Computed values

TcNiAcO₆ (P312, No. 149) by r²SCAN+U shifted to the HSE06 gap → refractive index at long wavelengths 2.66, electronic permittivity 7.05, refractive index at 589 nm 3.07, birefringence at long wavelengths 0.223, birefringence at 589 nm 0.101, onset of direct absorption at 1 per μm 1.31 eV